Relaxed structures from a DFT study of an In dangling bond (backed by two P and one O) near the interface of Al2O3 on In-terminated InP(001)

They can include metastable forms and reference structures, such as a clean host or a free molecule. Learned potentials proposed many of the starting structures, and made any amorphous part.

A reaction's end (Al58H3In56O98P48, charge +1), relaxed in r2SCAN:
263
Lattice="11.8136 0 0 0 11.8136 0 0.3338 0.4991 31.6408" pbc="T T T"
In 0.404 0.048 0.144
In 11.444 6.278 0.127
O 7.922 10.856 0.067
In 8.98 3.041 0.17
In 6.102 0.011 0.445
In 8.923 9.235 0.891
In 2.946 9.072 0.994
H 4.149 3.807 1.391
P 1.58 1.732 1.748
P 7.443 1.753 1.739
P 10.283 4.644 1.712
P 1.386 7.354 1.805
P 7.353 7.492 1.798
P 4.91 4.902 1.855
P 10.646 10.73 1.915
P 4.572 10.618 2.034
In 0.042 3.204 3.173
In 8.997 0.301 3.252
In 3.056 6.09 3.298
In 8.908 6.114 3.292
In 0.124 9.07 3.329
In 3.045 0.368 3.356
In 6.152 3.259 3.376
In 5.999 9.001 3.399
P 1.571 4.591 4.711
P 10.425 7.59 4.743
P 7.537 10.563 4.712
P 4.596 1.782 4.771
P 10.433 1.773 4.755
P 4.463 7.586 4.814
P 1.617 10.585 4.761
P 7.548 4.692 4.892
In 0.089 0.241 6.205
In 6.042 0.22 6.215
In 0.122 6.123 6.204
In 8.978 9.091 6.233
In 3.053 3.182 6.256
In 9.013 3.191 6.323
In 5.987 6.142 6.294
In 3.048 9.129 6.287
P 1.571 1.698 7.7
P 7.491 1.697 7.719
P 4.508 4.659 7.73
P 10.485 4.685 7.742
P 1.563 7.619 7.7
P 7.482 7.643 7.712
P 4.555 10.591 7.715
P 10.439 10.578 7.692
In 3.049 0.236 9.191
In 8.967 0.222 9.197
In 0.119 3.177 9.209
In 6.004 3.183 9.191
In 3.038 6.147 9.191
In 8.968 6.162 9.183
In 6.006 9.104 9.207
In 11.893 9.092 9.181
P 7.484 4.683 10.637
P 1.543 10.579 10.644
P 4.516 1.723 10.657
P 10.443 1.7 10.665
P 1.558 4.693 10.666
P 4.532 7.6 10.655
P 10.436 7.619 10.672
P 7.486 10.57 10.669
In 6.021 0.265 12.125
In 3.03 3.21 12.117
In 8.968 3.213 12.107
In 2.997 9.057 12.078
In 8.943 9.077 12.144
In 11.891 0.217 12.178
In 6.022 6.142 12.156
In 11.893 6.138 12.178
P 4.494 10.541 13.475
P 1.528 1.781 13.596
P 7.492 1.772 13.577
P 10.423 4.644 13.644
P 4.516 4.659 13.596
P 1.544 7.642 13.637
P 10.377 10.552 13.635
P 7.521 7.584 13.654
In 3.055 0.239 14.906
In 6.008 9.166 14.976
In 8.936 0.297 15.08
In 5.968 3.176 15.084
In 3.025 6.118 15.056
In 11.787 9.025 15.137
In 11.857 3.182 15.187
In 8.972 6.071 15.184
P 4.648 1.47 16.445
P 4.621 7.587 16.446
P 1.432 10.74 16.367
P 7.294 10.767 16.467
P 7.448 4.57 16.646
P 1.576 4.7 16.586
P 10.418 1.643 16.671
P 10.502 7.447 16.748
In 2.977 9.115 17.459
In 8.824 9.117 17.549
In 3.035 2.92 17.64
In 6.329 6.425 17.958
In 0.334 0.404 18.189
In 8.846 2.979 18.18
O 1.476 7.955 18.35
In 6.025 0.342 18.45
In 0.479 6.158 18.45
O 7.29 8.108 18.595
O 1.488 2.024 18.769
O 7.753 1.398 19.138
O 4.409 3.312 19.143
H 9.598 4.061 19.301
O 2.624 10.156 19.305
O 8.578 10.247 19.36
O 4.275 0.674 19.741
O 3.31 5.98 19.66
Al 1.262 8.998 19.737
O 5.582 10.238 19.788
O 0.653 4.594 19.9
Al 7.094 9.297 19.906
Al 4.541 4.821 19.982
O 6.016 5.825 19.957
O 11.36 9.336 19.97
O 11.501 11.781 20.111
Al 1.069 2.912 20.22
Al 10.053 10.663 20.319
Al 3.929 10.84 20.311
O 11.687 6.949 20.625
Al 4.324 2.225 20.723
Al 7.903 1.413 20.947
O 11.351 2.466 20.979
O 6.191 2.167 21.11
Al 3.019 6.8 21.134
O 2.21 8.324 21.09
O 2.539 2.921 21.212
O 9.47 0.453 21.332
Al 0.382 5.491 21.386
O 7.096 8.237 21.373
Al 6.137 6.716 21.526
Al 10.905 8.338 21.486
O 4.692 4.012 21.573
O 9.516 9.564 21.616
O 8.464 3.058 21.685
Al 11.307 0.806 21.798
O 3.13 10.636 21.981
Al 10.193 3.256 22.102
Al 6.624 3.67 22.106
O 2.047 5.641 22.132
O 4.473 6.898 22.132
O 7.233 11.939 22.121
O 4.208 1.167 22.323
O 10.855 4.882 22.384
O 1.177 0.893 22.534
O 6.848 5.435 22.539
Al 3.004 4.061 22.572
O 9.789 7.385 22.611
Al 2.101 9.247 22.618
Al 8.401 8.572 22.667
O 0.278 9.062 22.665
Al 5.882 1.06 22.786
Al 8.878 11.505 22.994
Al 2.793 12.125 22.97
O 10.771 11.477 23.235
O 10.901 2.28 23.411
O 6.41 2.671 23.557
Al 10.166 6.017 23.622
O 1.538 3.714 23.743
O 2.82 8.092 23.785
Al 0.965 2.03 23.934
O 4.075 4.725 23.867
O 8.463 9.981 23.857
Al 3.752 6.547 23.955
O 7.526 7.705 24.006
Al 11.706 10.221 23.971
O 8.716 1.108 24.138
Al 7.144 6.015 24.231
O 1.72 10.324 24.237
O 8.852 5.193 24.43
O 2.719 1.22 24.518
O 6.042 0.428 24.578
O 11.643 6.36 24.569
Al 7.218 1.736 24.789
Al 1.103 5.098 24.837
O 5.242 6.829 24.854
Al 10.201 1.61 25.046
Al 2.336 8.964 25.25
Al 8.095 8.952 25.277
O 11.987 1.436 25.398
Al 4.968 4.529 25.373
O 6.703 4.753 25.402
O 2.538 5.939 25.378
O 10.926 9.562 25.406
O 6.285 9.561 25.582
O 9.363 7.593 25.735
Al 11.293 7.766 25.846
O 10.104 3.285 25.929
Al 8.421 4.117 25.866
Al 3.636 1.374 26.017
Al 5.339 8.153 26.04
Al 6.005 11.237 26.05
O 4.566 2.932 26.129
O 7.715 2.491 26.245
O 0.957 4.268 26.419
O 1.177 8.308 26.382
O 3.664 8.732 26.371
O 9.667 0.463 26.468
O 4.498 11.811 26.753
O 8.514 9.719 26.891
Al 10.191 10.512 26.873
Al 0.682 0.961 26.969
O 4.446 5.303 27.001
Al 2.552 5.075 27.106
Al 11.319 3.569 27.169
O 11.029 6.549 27.164
Al 9.266 6.633 27.207
O 6.496 7.449 27.245
O 11.995 11.168 27.235
O 2.325 1.416 27.258
O 8.601 5.028 27.41
O 6.861 12.078 27.41
Al 8.354 1.272 27.557
Al 2.534 8.06 27.745
Al 4.767 3.627 27.88
O 11.519 2.002 28.067
O 1.861 6.393 28.102
Al 7.594 8.837 28.236
O 3.006 3.763 28.312
Al 5.5 6.303 28.256
O 10.743 9.433 28.416
Al 12.008 6.123 28.523
Al 5.324 12.157 28.537
O 6.131 4.604 28.627
O 4.095 7.515 28.55
O 8.784 7.452 28.641
O 6.035 9.68 28.624
O 4.823 2.078 28.683
O 8.552 2.643 28.744
O 11.499 4.436 28.733
Al 0.357 10.351 28.76
Al 2.999 1.896 28.853
Al 7.868 4.229 28.876
O 1.942 9.506 28.861
O 9.158 12.067 28.987
O 3.599 11.945 29.322
Al 10.579 1.182 29.387
Al 5.119 8.542 29.559
Al 9.957 8.385 29.652
O 11.412 7.114 29.772
O 8.407 9.504 29.767
O 6.072 7.079 29.932
O 11.771 11.717 29.894
Al 0.371 3.453 30.036
Al 2.961 10.495 29.971
Al 7.985 11.177 29.96
O 6.392 12.011 30.03
O 1.755 2.267 30.136
O 8.149 4.818 30.584
O 10.831 2.428 30.703
O 4.13 9.377 30.702
H 4.278 4.1 30.816
O 1.002 4.746 31.072
O 10.333 8.431 31.412
In 2.769 3.719 31.508
O 2.083 10.828 31.455
In 6.936 6.275 31.59

A reaction's end (Al58H3In56O98P48, charge +1), relaxed in r2SCAN:
263
Lattice="11.8136 0 0 0 11.8136 0 0.3338 0.4991 31.6408" pbc="T T T"
In 0.494 0.12 0.041
In 9.001 3.063 0.137
O 7.895 10.881 0.101
In 11.431 6.455 0.187
In 6.056 0.071 0.407
In 8.941 9.304 0.937
In 2.95 9.107 1.022
P 4.49 4.771 1.353
H 2.473 2.477 1.485
P 7.42 1.795 1.674
P 10.314 4.678 1.655
P 1.345 7.442 1.837
P 7.358 7.524 1.758
P 1.451 1.602 1.948
P 10.677 10.838 1.888
P 4.567 10.66 2.039
In 5.852 3.296 3.039
In 3.074 6.053 3.124
In 8.956 0.346 3.215
In 11.8 3.277 3.232
In 8.854 6.095 3.25
In 0.045 9.124 3.335
In 5.989 8.999 3.365
In 2.995 0.258 3.484
P 4.548 1.813 4.712
P 7.342 4.637 4.678
P 1.577 4.655 4.671
P 4.414 7.565 4.725
P 10.357 7.588 4.71
P 7.511 10.586 4.674
P 10.364 1.806 4.75
P 1.535 10.532 4.846
In 6.005 0.249 6.16
In 11.834 0.272 6.213
In 3.013 3.201 6.216
In 8.851 3.227 6.215
In 0.082 6.141 6.166
In 5.939 6.131 6.204
In 8.925 9.098 6.206
In 3.021 9.06 6.28
P 10.387 4.686 7.648
P 1.532 1.723 7.674
P 7.433 1.711 7.693
P 4.476 4.67 7.695
P 1.516 7.596 7.704
P 7.422 7.629 7.657
P 4.517 10.593 7.659
P 10.384 10.579 7.679
In 3.012 0.237 9.149
In 11.852 3.198 9.147
In 8.922 6.167 9.139
In 8.916 0.234 9.172
In 5.955 3.194 9.169
In 3.004 6.132 9.179
In 5.964 9.105 9.161
In 11.854 9.099 9.162
P 4.475 1.72 10.632
P 10.402 1.708 10.636
P 1.5 4.681 10.634
P 7.45 4.688 10.614
P 4.498 7.603 10.63
P 10.394 7.616 10.643
P 1.513 10.585 10.621
P 7.442 10.567 10.64
In 5.985 0.266 12.102
In 2.983 3.206 12.089
In 8.935 3.22 12.088
In 5.991 6.149 12.136
In 2.969 9.063 12.059
In 8.909 9.08 12.118
In 11.86 0.228 12.151
In 11.857 6.142 12.154
P 4.467 10.542 13.466
P 1.5 1.777 13.586
P 7.464 1.769 13.559
P 10.397 4.644 13.632
P 4.482 4.655 13.57
P 1.518 7.64 13.618
P 7.497 7.585 13.639
P 10.351 10.553 13.612
In 3.034 0.243 14.902
In 3.003 6.117 15.042
In 5.99 9.169 14.964
In 8.916 0.298 15.065
In 5.941 3.177 15.066
In 11.767 9.029 15.119
In 11.839 3.188 15.176
In 8.951 6.074 15.174
P 4.636 1.468 16.443
P 4.611 7.581 16.434
P 1.418 10.734 16.366
P 7.281 10.764 16.463
P 7.426 4.568 16.637
P 1.565 4.697 16.586
P 10.405 1.641 16.66
P 10.493 7.447 16.739
In 2.972 9.111 17.45
In 8.815 9.115 17.541
In 3.035 2.924 17.647
In 6.318 6.426 17.96
In 0.328 0.413 18.179
In 8.834 2.979 18.169
O 1.487 7.943 18.36
In 6.03 0.339 18.454
In 0.473 6.154 18.458
O 7.288 8.104 18.598
O 1.496 2.017 18.779
O 7.763 1.39 19.143
O 4.415 3.299 19.154
H 9.595 4.052 19.294
O 2.652 10.142 19.308
O 8.599 10.232 19.363
O 3.34 5.973 19.666
Al 1.29 8.991 19.744
O 4.292 0.665 19.757
O 5.605 10.232 19.81
O 0.672 4.582 19.909
Al 7.114 9.286 19.918
Al 4.563 4.807 19.991
O 6.038 5.811 19.965
O 11.392 9.326 19.99
O 11.52 11.769 20.106
Al 1.087 2.903 20.234
Al 10.075 10.642 20.324
Al 3.95 10.829 20.323
O 11.699 6.931 20.631
Al 4.339 2.216 20.738
Al 7.929 1.401 20.951
O 11.376 2.45 21.006
O 6.212 2.158 21.122
Al 3.044 6.791 21.139
O 2.233 8.314 21.101
O 2.554 2.914 21.232
O 9.495 0.435 21.338
Al 0.406 5.479 21.395
O 7.123 8.22 21.384
Al 6.159 6.703 21.533
Al 10.931 8.322 21.499
O 4.713 4.003 21.584
O 9.537 9.533 21.614
O 8.493 3.044 21.695
Al 11.34 0.779 21.793
O 3.15 10.63 21.995
Al 10.219 3.241 22.129
Al 6.652 3.66 22.112
O 2.071 5.633 22.139
O 4.496 6.897 22.144
O 7.264 11.94 22.138
O 4.229 1.165 22.344
O 10.883 4.87 22.399
O 6.877 5.423 22.547
O 1.202 0.886 22.556
Al 3.023 4.055 22.589
O 9.828 7.371 22.648
Al 2.123 9.239 22.628
Al 8.431 8.551 22.677
O 0.304 9.043 22.68
Al 5.909 1.063 22.795
Al 8.907 11.503 23.009
Al 2.818 12.117 22.999
O 10.803 11.46 23.227
O 10.928 2.294 23.456
O 6.448 2.671 23.568
Al 10.21 5.995 23.65
O 1.568 3.71 23.783
O 2.835 8.083 23.801
O 4.089 4.733 23.875
O 8.492 9.966 23.859
Al 0.984 2.026 23.954
Al 3.768 6.547 23.955
O 7.55 7.683 24.022
Al 11.729 10.207 23.979
O 8.764 1.1 24.162
Al 7.196 5.985 24.237
O 1.742 10.317 24.248
O 8.885 5.168 24.446
O 6.081 0.433 24.574
O 2.744 1.212 24.551
O 11.677 6.32 24.62
Al 7.263 1.734 24.793
Al 1.15 5.071 24.905
O 5.241 6.8 24.891
Al 10.238 1.627 25.092
Al 8.12 8.938 25.28
Al 2.351 8.96 25.265
O 12.025 1.436 25.427
Al 4.971 4.597 25.4
O 6.723 4.756 25.431
O 2.577 5.933 25.434
O 10.953 9.546 25.414
O 6.302 9.551 25.565
O 9.399 7.574 25.756
Al 8.456 4.119 25.903
Al 11.318 7.743 25.878
O 10.156 3.309 25.991
Al 5.352 8.154 26.044
Al 6.032 11.23 26.025
Al 3.657 1.393 26.054
O 4.525 2.991 26.16
O 7.757 2.49 26.253
O 1.198 8.291 26.4
O 3.68 8.734 26.387
O 9.7 0.462 26.493
O 1.045 4.244 26.509
O 4.521 11.796 26.727
O 8.533 9.72 26.881
Al 10.22 10.508 26.865
Al 0.731 0.967 26.998
O 4.464 5.306 27.059
Al 11.373 3.572 27.246
Al 2.597 5.102 27.188
O 11.055 6.517 27.212
Al 9.29 6.638 27.241
O 6.51 7.464 27.25
O 12.057 11.16 27.225
O 2.367 1.475 27.323
O 8.606 5.042 27.442
O 6.902 12.06 27.383
Al 8.382 1.275 27.58
Al 2.551 8.063 27.761
Al 4.82 3.609 27.91
O 11.532 1.983 28.07
O 1.873 6.408 28.164
Al 7.594 8.868 28.229
Al 5.535 6.32 28.277
O 10.76 9.433 28.398
Al 5.372 12.077 28.506
O 4.861 2.01 28.6
O 3.126 3.859 28.6
Al 12.023 6.116 28.593
O 4.109 7.514 28.569
O 8.79 7.484 28.648
O 6.007 9.714 28.595
O 6.142 4.606 28.679
O 8.56 2.664 28.765
O 11.604 4.409 28.831
Al 0.375 10.346 28.753
Al 7.885 4.25 28.914
O 1.953 9.485 28.874
Al 3.074 1.792 28.957
O 9.182 12.106 29.023
O 3.662 11.875 29.321
Al 10.623 1.2 29.408
Al 5.138 8.555 29.562
Al 9.947 8.43 29.655
O 8.401 9.542 29.748
O 11.379 7.104 29.82
O 6.12 7.113 29.911
O 11.771 11.692 29.881
Al 2.983 10.451 29.983
Al 8.018 11.213 29.994
O 6.418 12.014 30.009
Al 0.532 3.438 30.144
O 1.761 2.123 30.161
O 8.152 4.86 30.602
O 10.914 2.438 30.74
O 4.145 9.345 30.731
H 4.363 2.721 30.988
In 3.282 4.096 31.07
O 1.326 4.71 31.082
O 10.376 8.571 31.395
O 2.102 10.834 31.443
In 6.856 6.275 31.628

A reaction's end (Al58H3In56O98P48, charge +1), relaxed in r2SCAN:
263
Lattice="11.8136 0 0 0 11.8136 0 0.3338 0.4991 31.6408" pbc="T T T"
In 8.98 3.034 0.139
O 7.895 10.815 0.114
In 11.435 6.288 0.157
In 2.435 3.313 0.332
In 0.315 11.719 0.257
In 6.066 11.779 0.465
In 8.789 9.119 0.893
In 2.933 9.022 0.979
P 4.439 4.603 1.391
P 7.422 1.726 1.695
P 10.243 4.624 1.713
P 1.335 7.357 1.814
P 7.206 7.389 1.791
P 1.411 1.582 1.86
P 10.518 10.609 1.947
P 4.519 10.588 2.048
In 5.855 3.188 3.106
In 8.907 0.263 3.244
In 11.728 3.154 3.232
In 3.008 5.965 3.161
In 8.788 6.029 3.272
In 2.945 0.257 3.415
In 5.912 8.938 3.403
In 0.037 8.993 3.358
P 4.501 1.733 4.735
P 1.506 4.555 4.678
P 7.303 4.574 4.722
P 4.358 7.478 4.747
P 10.311 7.505 4.73
P 7.456 10.508 4.698
P 10.317 1.708 4.781
P 1.51 10.494 4.801
In 5.957 0.173 6.184
In 11.814 0.193 6.221
In 2.972 3.141 6.228
In 8.817 3.154 6.238
In 5.897 6.069 6.237
In 11.848 6.059 6.18
In 8.896 9.037 6.219
In 2.967 9.016 6.268
P 7.389 1.645 7.707
P 1.499 1.658 7.684
P 4.431 4.609 7.713
P 10.35 4.615 7.67
P 1.472 7.543 7.696
P 7.39 7.573 7.671
P 4.47 10.522 7.672
P 10.354 10.519 7.69
In 2.984 0.184 9.162
In 8.89 0.184 9.181
In 5.924 3.143 9.183
In 11.829 3.139 9.162
In 2.968 6.094 9.182
In 8.894 6.115 9.151
In 11.826 9.044 9.172
In 5.935 9.053 9.173
P 4.446 1.672 10.642
P 10.375 1.659 10.647
P 1.472 4.64 10.638
P 7.42 4.641 10.622
P 4.468 7.557 10.639
P 1.484 10.536 10.628
P 7.415 10.522 10.646
P 10.366 7.567 10.651
In 5.969 0.231 12.11
In 2.965 3.175 12.093
In 8.917 3.185 12.095
In 5.971 6.113 12.143
In 2.951 9.029 12.067
In 8.891 9.044 12.123
In 11.839 6.106 12.162
In 11.843 12.003 12.159
P 4.45 10.512 13.471
P 1.482 1.749 13.586
P 7.447 1.74 13.564
P 4.465 4.623 13.575
P 10.38 4.612 13.638
P 1.5 7.609 13.623
P 7.479 7.553 13.641
P 10.332 10.52 13.616
In 3.026 12.04 14.903
In 2.996 6.096 15.045
In 5.985 9.15 14.965
In 8.91 0.279 15.066
In 5.932 3.156 15.072
In 11.759 9.008 15.122
In 11.833 3.167 15.182
In 8.94 6.051 15.176
P 4.625 1.452 16.448
P 4.606 7.566 16.432
P 1.405 10.724 16.361
P 7.273 10.753 16.461
P 7.414 4.556 16.64
P 1.558 4.682 16.588
P 10.397 1.624 16.663
P 10.481 7.431 16.739
In 2.976 9.111 17.437
In 8.819 9.116 17.541
In 3.043 2.926 17.656
In 6.322 6.431 17.958
In 0.338 0.416 18.179
In 8.835 2.978 18.167
O 1.487 7.947 18.344
In 0.468 6.161 18.445
In 6.035 0.344 18.456
O 7.287 8.112 18.598
O 1.497 2.026 18.783
O 7.757 1.402 19.151
O 4.432 3.313 19.151
H 9.609 4.054 19.279
O 2.656 10.155 19.288
O 8.601 10.25 19.353
O 3.357 5.991 19.654
Al 1.291 8.999 19.725
O 4.298 0.686 19.76
O 5.609 10.252 19.798
O 0.677 4.602 19.903
Al 7.117 9.303 19.91
Al 4.577 4.823 19.987
O 6.057 5.822 19.964
O 11.395 9.352 19.966
O 11.524 11.794 20.108
Al 1.094 2.923 20.234
Al 10.076 10.672 20.315
Al 3.949 10.847 20.308
O 11.714 6.962 20.62
Al 4.35 2.233 20.744
Al 7.927 1.43 20.961
O 11.383 2.478 21.011
O 6.219 2.187 21.134
Al 3.056 6.811 21.125
O 2.242 8.334 21.08
O 2.569 2.939 21.221
O 9.496 0.468 21.335
Al 0.416 5.508 21.386
O 7.132 8.25 21.382
Al 6.173 6.727 21.525
Al 10.941 8.355 21.484
O 4.722 4.029 21.583
O 9.551 9.568 21.604
O 8.499 3.075 21.701
Al 11.349 0.806 21.786
O 3.154 10.657 21.972
Al 10.227 3.274 22.133
Al 6.664 3.694 22.12
O 2.082 5.657 22.126
O 4.508 6.917 22.125
O 7.27 11.978 22.163
O 4.236 1.185 22.355
O 10.894 4.905 22.393
O 1.212 0.921 22.555
Al 3.04 4.084 22.578
O 6.89 5.46 22.552
O 9.836 7.407 22.623
Al 2.136 9.264 22.601
Al 8.447 8.595 22.672
O 0.316 9.085 22.665
Al 5.911 1.094 22.821
Al 8.92 11.552 23.016
Al 2.82 12.128 23.006
O 10.815 11.504 23.22
O 10.938 2.34 23.466
O 6.451 2.708 23.581
Al 10.219 6.043 23.634
O 1.589 3.74 23.762
O 2.862 8.123 23.772
Al 0.992 2.064 23.948
O 4.118 4.758 23.869
O 8.525 10.012 23.856
Al 3.801 6.582 23.953
O 7.589 7.74 24.025
Al 11.75 10.255 23.964
O 8.776 1.139 24.18
Al 7.191 6.053 24.241
O 1.771 10.366 24.217
O 8.905 5.226 24.448
O 6.088 0.476 24.615
O 2.761 1.228 24.558
O 11.696 6.388 24.581
Al 7.272 1.777 24.813
O 5.301 6.881 24.831
Al 1.159 5.13 24.853
Al 10.252 1.674 25.102
Al 2.387 9.004 25.232
Al 8.16 8.995 25.283
O 12.041 1.471 25.425
Al 5.025 4.546 25.359
O 6.756 4.79 25.414
O 2.591 5.989 25.375
O 10.987 9.61 25.414
O 6.35 9.615 25.582
O 9.435 7.636 25.744
Al 8.484 4.165 25.892
Al 11.351 7.801 25.852
O 10.177 3.346 25.998
Al 5.4 8.204 26.017
Al 3.686 1.406 26.05
O 4.626 2.962 26.134
Al 6.068 11.279 26.082
O 7.784 2.538 26.263
O 3.723 8.789 26.344
O 1.034 4.316 26.446
O 1.234 8.357 26.375
O 9.728 0.517 26.52
O 4.559 11.851 26.795
O 8.58 9.769 26.893
Al 10.259 10.559 26.883
Al 0.761 1.013 26.993
O 4.515 5.353 26.972
Al 2.625 5.139 27.112
Al 11.41 3.631 27.232
O 11.091 6.577 27.181
Al 9.326 6.68 27.215
O 6.561 7.5 27.221
O 12.064 11.219 27.247
O 2.397 1.484 27.318
O 8.642 5.085 27.431
O 6.929 12.129 27.435
Al 8.417 1.329 27.599
Al 2.598 8.126 27.731
Al 4.837 3.682 27.862
O 11.608 2.051 28.094
O 1.931 6.461 28.099
Al 5.558 6.364 28.229
Al 7.651 8.892 28.235
O 3.103 3.848 28.334
O 10.806 9.487 28.436
Al 12.087 6.191 28.541
O 4.155 7.574 28.52
O 6.167 4.665 28.637
O 8.841 7.506 28.638
O 6.085 9.73 28.61
Al 5.379 12.2 28.553
O 4.905 2.139 28.691
O 8.591 2.713 28.772
O 11.651 4.489 28.807
O 2.019 9.572 28.847
Al 0.427 10.398 28.766
Al 3.078 1.998 28.918
Al 7.9 4.292 28.891
O 9.227 12.158 29.064
Al 10.679 1.252 29.416
O 3.665 12.024 29.379
Al 5.168 8.594 29.546
Al 10.006 8.424 29.659
O 11.497 7.188 29.788
O 8.466 9.564 29.757
O 6.126 7.132 29.9
O 11.857 11.772 29.906
Al 3.015 10.558 29.987
Al 8.043 11.232 29.989
O 6.442 12.048 30.038
Al 0.528 3.543 30.152
O 1.972 2.461 30.275
O 8.13 4.843 30.608
H 5.273 2.521 30.691
O 10.939 2.494 30.727
O 4.179 9.418 30.7
O 1.103 4.838 31.222
H 5.293 2.757 31.412
O 10.291 8.389 31.432
O 2.089 10.808 31.46
In 6.773 6.194 31.588
